* YPtMg [P-62m, #189]: WC electronic density of states near the Fermi level (within about 0.2 eV) 0.761 states/eV per atom